DFT results

When a ZrRu₂/CdS(0001) Schottky junction is calculated with r²SCAN, the interface energy per unit area is -0.38 J/m^2.